BaCuZn2 [Cmcm, #63]
functional: PBEsol
volume: 21.9 Å3/atom